First-principles data

When Fe₇Mn₆ in R3m, #160 is calculated with DFT (r2SCAN), the maximum local magnetic moment is 3.77 Bohr magnetons, the magnetization is 0.00 T and the absolute DOS spin polarization at E_F is 0.00 %.
We ran DFT (r2SCAN) on Ba2YTi3O8 in P4/mmm (remark: the magnetic order is undecided) and found that its maximum local magnetic moment is 0.07 Bohr magnetons, its magnetization is 0.02 T and its absolute DOS spin polarization at E_F is 4 %.
We ran DFT (r2SCAN) on Ce11Ni4In9 in Cmmm and found that its maximum local magnetic moment is 1.25 Bohr magnetons, its magnetization is 0.19 T and its absolute DOS spin polarization at E_F is 35 %.
When Ca₁₆O₄₈YZr₁₅ in P-1, #2 is calculated with r²SCAN0, the maximum local magnetic moment is 0.40 Bohr magnetons and the magnetization is 0.01 T.
When Ba3Fe2WO9 in P63mc is calculated with DFT (r2SCAN), the maximum local magnetic moment is 3.73 Bohr magnetons, the magnetization is 0.00 T and the energy of the lowest non-ferromagnetic order relative to the ferromagnetic state is -296 meV per magnetic atom.
We ran DFT (r2SCAN) on Cu₁₂O₁₆OsP₃ in P1, #1 (remark: the magnetic order is undecided) and found that its maximum local magnetic moment is 0.35 Bohr magnetons, its magnetization is 0.03 T and its energy of the lowest non-ferromagnetic order relative to the ferromagnetic state is -6 meV per magnetic atom.
We ran r²SCAN+rVV10 on O₆RuY₂ in P2₁/c, #14 and found that its maximum local magnetic moment is 0.99 Bohr magnetons, its magnetization is 0.00 T and its energy of the lowest non-ferromagnetic order relative to the ferromagnetic state is -5 meV per magnetic atom.
When Ni₅Pd₇ in C2/m, #12 is calculated with DFT (r2SCAN), the maximum local magnetic moment is 1.09 Bohr magnetons, the magnetization is 0.49 T, the absolute DOS spin polarization at E_F is 67 % and the energy of the lowest non-ferromagnetic order relative to the ferromagnetic state is 22 meV per magnetic atom.